First-principles data

Task: estimate the ωB97M-V/SMD//B3LYP-D4 with no outer waters result for the solution-phase exchange [WO2F(OH)2(H2O)]⁻ + HF ⇄ [WO2F2(OH)(H2O)]⁻ + H2O (solvent: water) (remark: not checked against measurements, and ωB97M-V/SMD's mean absolute error on binding constants is 8.1 log units).
Answer: log_10 K (25 °C) 8.3 and standard Gibbs free energy of reaction at 25 °C -47.2 kJ mol⁻¹

Q: What does HISS give for Sb on Si's site next to interstitial H in diamond cubic Si (Fd-3m) (net spin 0 μB at charge +2 and 1 μB at charge +1) (remark: one charge is never the lowest (negative U); the pair isn't bound at some charges; such values missed their lab check)?
A: The vertical emission energy for radiative capture of an electron by the defect in charge state +2 is 0.46 eV, the vertical photoionisation energy for electron release from charge state +1 is 0.62 eV, the vertical transition energy for radiative hole capture, initial charge state +1 is 0.81 eV and the vertical photoionization energy for hole emission from charge state +2 is 0.97 eV.

Task: estimate the LC-ωPBE-D3(BJ)/SMD//B3LYP-D4 result for the aqueous reaction Si(OH)3-OH + HF (Si-O bond cleavage) (no further explicit waters, etchant at 1 mol/L, associative path) (remark: this method missed its lab check; in ωB97M-V/SMD it lies below a neighboring minimum, so is no barrier from that side).
Answer: ΔG(isolated reactants → transition state 2) for cleavage of the Si–O bond at 25 °C 7.6 kJ mol⁻¹

Task: estimate the DFT-r2SCAN result for an H interstitial near the interface of pseudomorphic Al0.5Ga0.5N with GaN(0001) (5.3 Å from interface 1 on the GaN side, Ga-polar GaN(0001)/Al0.5Ga0.5N, bound to 1 N in the +1 charge state and 3 Ga in the -1 state) (remark: one site in one model; one charge is only metastable; the same calculation in HSE06 missed its lab check).
Answer: (+1/0) charge transition level above the VBM of GaN 3.09 eV

Task: estimate the RPBE ΔSCF on r2SCAN+rVV10 geometries result for a Si atom (in Cl3Si; bonded to 3 Cl, and to O of the surface) of reacted Si2Cl6 (split into Cl2Si (on Ir and O), Cl3OSi (with O from the slab, on Ir) and Cl (on Ir)) on Ir(111), with a quarter layer of O in fcc hollows (2×2) (coverage 0.98 per nm²) (remark: not checked against measurements; other products may be lower).
Answer: Si 2p3/2 core-level shift relative to Si bonded to 3 Cl and one Si in gas-phase Si2Cl6 after adding the work function of the adsorbate-free surface -0.58 eV

Q: What does RPBE on rescaled rev-vdW-DF2 geometries give for substitutional Ti at the Mo site 3.1 Å below the Si-terminated (112) surface of tetragonal MoSi2 (remark: the same calculation in rev-vdW-DF2 missed its lab check on pure metals)?
A: The formation energy of substitutional Ti on the Mo site (referenced to the elemental solids) is 0.38 eV and the energy of the impurity at this site relative to the same kind of site 5.0 Å deep (negative means more stable here) is -0.08 eV.

Q: What does RPBE ΔSCF on r2SCAN+rVV10 geometries give for an F atom (bonded to C; F-C 1.35 Å; one of 2 alike) of intact adsorbed hexafluorobutadiene on bare Cu(111) slab (at a coverage of 1.14/nm²) (remark: its lab check passed, but had no case like this)?
A: The F 1s binding energy (referenced to the Fermi level, calibrated to one measured line) is 686.58 eV.

Q: What does DFT-r2SCAN give for an O atom (bonded to 3 In and 1 Ga; 2.87 Å from the defect) at interstitial H (charge +1; as a hydroxyl; nearest metals Zn at 2.5 Å, In at 2.6 Å, Zn at 2.6 Å, In at 2.8 Å and In at 3.0 Å) in amorphous InGaZnO4 with a low mass density of 4.75 g cm⁻³ (remark: such values missed their lab check; a learned potential made the glass; the sign means little, as η is near 1)?
A: The NQCC C_Q for ¹⁷O is 2.14 MHz and the η_Q is 0.96.

Task: estimate the DFT-r2SCAN result for the P_C–Cl_C center in 4H-SiC (4H polytype, charge -1, C1 symmetry, local vibrational mode: the 2nd highest of 2, in a phonon gap) (remark: its lab check passed, but had no case like this).
Answer: harmonic frequency 646 1/cm

Q: What does DLPNO-CCSD(T)/CBS//B3LYP-D4 plus ωB97M-V/SMD solvation give for the aqueous cleavage of the Al-O bond of Al(OH)2(H2O)-OAl(OH)2(H2O) (a cluster model of Al2O3) by H2O2 (keeping its O-O bond) (3 further explicit waters, etchant at 1 mol/L, a path on which the metal first binds the new group) (remark: this method missed its lab check; the metal has fewer neighbors than in many solids, so may react far more easily than its film; the metal may hold too few waters; ωB97M-V's barriers on metals are below measured ones; forms with a further bridge, which can be much lower, were left out)?
A: The Gibbs energy of activation at 25 °C taken as the largest increase from the reactants or any preceding minimum is 62.5 kJ mol⁻¹ and the per-bond log10 TST rate (rate in s⁻¹) for 1 M etchant at T = 25 °C is 1.8.

Task: estimate the DFT-PBEsol result for Ru_6 cluster on the clean MgO(100) surface (best structure from the search, no reaction with the substrate) (remark: the same calculation in r2SCAN+rVV10 missed its lab check).
Answer: binding energy per atom relative to isolated adatoms (positive = bound) 3.34 eV, E_(N−1) + E_1 − E_N (adsorbed clusters and isolated adatom) 5.11 eV, E_form per atom (vs. bulk metal) 2.75 eV, E_b/n relative to isolated gas-phase atoms (positive = bound) 5.02 eV, dissociation energy into adsorbed 4-atom and 2-atom clusters 6.31 eV and dissociation energy into adsorbed 3-atom and 3-atom clusters 7.21 eV

Task: estimate the r2SCAN-D4//ωB97X-D3(BJ) result for the gas-phase dissociative ionization e⁻ + GaH2(OEt) → GaH(OEt) + H⁺ + 2 e⁻ (remark: not checked against measurements).
Answer: 0 K thermochemical threshold energy 16.85 eV

Task: estimate the PBEsol + Boltzmann transport with electron-phonon scattering result for AlB2-type TiB2 (P6/mmm) (remark: the same calculation in r2SCAN missed its lab check).
Answer: electrical resistivity due to phonon scattering at 295 K, current along a 5.76 μΩ·cm, electron-phonon resistivity at 295 K along [001] 7.31 μΩ·cm, electron-phonon resistivity ρ_e-ph at 295 K (inverse of the orientationally averaged conductivity) 6.20 μΩ·cm and λ_mfp at 295 K, from ρλ/ρ_e-ph 37.2 nm

Q: What does r2SCAN on r2SCAN+rVV10 geometries give for a surface Ru atom (bonded to 6 Al and 4 Ru, and to C of the adsorbate; 0.1 Å above the adsorbate-free surface's top heavy atom; one of 2 alike) beside reacted Mo(CO)6 (split into C5MoO5 (on Al and Ru) and CO (on Al and Ru)) on bare RuAl(110) (coverage 1.00 per nm²) (remark: other products may be lower)?
A: The Bader charge on Ru in the ground state is -1.52 e, the net Bader charge of the core-ionized ruthenium atom, core-hole charge included is -1.40 e and the full span of initial-state Ru 3d5/2 XPS shifts within the set of like atoms (highest − lowest) is 0.16 eV.

Task: estimate the ωB97M-V/SMD//B3LYP-D4 result for the Si(OSiH3)2(OH)-OSiH3 cluster model of SiO2 at the second transition state of H3PO4-mediated Si–O bond hydrolysis in water (3 further explicit waters, etchant at 1 mol/L, associative path; at this point: Si-O breaks and 2 H transfers).
Answer: Si–O(leaving group) Wiberg bond index 0.49, net atomic charge of the silicon centre from intrinsic atomic orbitals 1.86 e and IAO partial charge of the leaving oxygen atom -0.97 e

Task: estimate the DFT-PBEsol result for wurtzite ZnO doped with 4.17% Be on the cation sites (σ = 0, single SQS configuration, Zn46Be2O48) (remark: not checked against measurements).
Answer: longitudinal acoustic velocity along c (open circuit) 6.48 km s⁻¹